Simulation summary

r²SCAN+rVV10//rev-vdW-DF2 run on reaction MoH2Cp2* → MoH2(Cp)* + (Cp)* on Si-terminated tetragonal MoSi2(112) precovered with 3.0 (Cp) per nm², simulation cell of 1.65 nm² in the surface plane (remark: the same calculation in rev-vdW-DF2 missed its lab check on clean surfaces' barriers; the saddle has no imaginary mode on a rigid slab; the search may have missed a lower arrangement of the layer; a lower path may have been missed; DFT didn't follow the whole path) finished: activation barrier from the adsorbed reactant = 2.02 eV, energy of the transition state relative to the gas-phase reactant = 0.93 eV
HSE06-D3(BJ) run on α-cristobalite SiO2(101) with 4.9 single silanols per nm², band of the bend of OH bonded to Si (mixed with the motion of the slab's own bonds; one mode per cell) at the reacting site before the step O-HfCl3* + H2 → O-HfHCl2* + HCl (earlier: HfCl4 binds at O-H and loses Cl as HCl), 1.6 nm² cell (remark: such values missed their lab check in r2SCAN+rVV10; less sure, as it couples to atoms that were held) finished: harmonic wavenumber = 862 cm-1
RPBE on r²SCAN geometries run on W₂C in P3̄1m, #162, gold-on-tungsten substitution (Au(W)) (remark: not checked against measurements) finished: solution energy (against bulk Au and bulk W) = 2.63 eV
rev-vdW-DF2 run on parallel-stacked MgBr₂ on top of SnSe₂ with AbC CaB stacking, stacking sequence read from the bottom up, capital letters denote anions, lattice-matched by strain (remark: not checked against measurements) finished: electrostatic potential step (vacuum above minus below) = 70.6 mV
DFT (r2SCAN) run on Nb₂N in P3̄1m, #162, oxygen trapped by the niobium vacancy, oxygen with 5 Nb and 2 N in its coordination shell finished: vibrational energy ħω of O in the fixed host (lowest of three modes) = 48 meV, vibrational energy ħω of O in the fixed host (middle of three modes) = 58 meV, vibrational energy ħω of O in the fixed host (highest of three modes) = 66 meV
optB86b-vdW on r²SCAN geometries run on HfC in Fm3̄m, #225, gallium-on-hafnium substitution (Ga(Hf)), chemical potentials bounded by the elemental phases or spontaneous vacancy formation, competing compounds not considered (remark: not checked against measurements) finished: solution energy (Hf-rich, Ga from bulk Ga) = 5.25 eV, solution energy (C-rich, Ga from bulk Ga) = 3.83 eV
rev-vdW-DF2 on r²SCAN+rVV10 geometries run on amorphous SiOCN with 11% H (modelled as Si40O40N18C10H14), reaction Si-C + HBr → Si-Br + H-C of one molecule with one Si-C bond, at one 2.03 Å bond picked for a low transition state, with the attacked Si bonded to 1 O, 1 N and 2 C, and the leaving C to 4 Si at angles of 99°, 115° and 116° to the bond (remark: not checked against measurements; the glass is a bond-switching model) finished: energy of the molecule beside the bond before it reacts (relative to the free gas and the empty glass) = -0.54 eV
r²SCAN on r²SCAN+rVV10 geometries run on hydroxylated α-Al₂O₃(0001) (15.3 bridging OH/nm²), surface O atom (bonded to H and 2 Al, and to Fe of the adsorbate; donating 2 H bonds to O; 0.1 Å above the adsorbate-free surface's top heavy atom) beside the adsorbed product of the step Fe(CO)5 → Fe(CO)4* + CO, 0.73 nm⁻² coverage (remark: the product may have lower forms) finished: Bader charge of O (ground state) = -1.45 e
PBE0-D3(BJ)//ωB97X-D3(BJ) run on the product complex of the gas-phase protolysis NiCl2 + HI → NiClI + HCl, triplet (remark: not checked against measurements) finished: enthalpy at 298 K relative to the separated reactants = -57.8 kJ/mol
rev-vdW-DF2 with spin-orbit coupling run on 5-layer stack of H-MoTe2 in AbA CaC BcB CaC AbA stacking, stacking written from the bottom layer up, anion sites capitalized (remark: not checked against measurements) finished: valence band maximum relative to the vacuum above (at K) = -4.956 eV, share of the valence band maximum on layer 1 from the bottom = 49 %, share of the valence band maximum on layer 2 from the bottom = 1 %, share of the valence band maximum on layer 3 from the bottom = 0.00 %, share of the valence band maximum on layer 4 from the bottom = 1 %, share of the valence band maximum on layer 5 from the bottom = 49 %
LAK on r²SCAN geometries run on amorphous indium gallium zinc oxide with an atomic ratio of In:Ga:Zn = 1:3:2, Zn atom (bonded to 4 O at 1.92 to 2.11 Å), pristine structure from quench run 6 (remark: such values missed their lab check; a learned potential made the glass) finished: quadrupole coupling C_Q of ⁶⁷Zn = 19.8 MHz
binary-encounter-Bethe (BEB) theory on G0W0 levels//ωB97X-D3(BJ) run on gaseous Zn(OH)(Me-amd), name: (N,N'-dimethylacetamidinato)(hydroxo)zinc (remark: not checked against measurements) finished: total electron-impact ionization cross section at 10 eV = 0.321 Å², total electron-impact ionization cross section at 12 eV = 1.06 Å², total electron-impact ionization cross section at 15 eV = 2.74 Å², total electron-impact ionization cross section at 20 eV = 6.59 Å², total electron-impact ionization cross section at 30 eV = 12.4 Å², total electron-impact ionization cross section at 50 eV = 17.8 Å²